Calculated properties

Within ωB97M-V/SMD//B3LYP-D4, the first transition state in the aqueous cleavage of the Si-Si bond of SiH(NH2)2-SiH3 (a cluster model of silicon-rich nitride) by water (3 further explicit waters, in pure water, associative path; at this point: Si-O forms and 2 H transfers) is found to have a Si–Si(leaving group) Wiberg bond index of 0.97, an IAO partial charge of the central Si of 1.06 e, a leaving Si atom charge (IAO) of 0.39 e and a forming-bond Si–O Wiberg index of 0.04.